{"compound": "CaHfZr2C2N2", "space_group": "R3m", "system": "(01-18) surface", "method": "r2SCAN", "remark": "on the first side of (01−18), nearest to Ca and N", "activation barrier E_a for NH3(ads) dissociation calculated with the r2SCAN functional [eV]": 0.49, "r²SCAN transition state energy for dissociative chemisorption of NH3 [eV]": -0.27, "r2SCAN dissociative adsorption energy of NH3 (adjacent fragments) [eV]": -0.92}
{"compound": "GaAl3As4", "space_group": "P-43m", "system": "(110) surface", "method": "r2SCAN", "remark": "on (110), N next to Al, H to As", "activation barrier E_a for NH3(ads) dissociation calculated with the r2SCAN functional [eV]": 0.49, "r²SCAN transition state energy for dissociative chemisorption of NH3 [eV]": -1.27}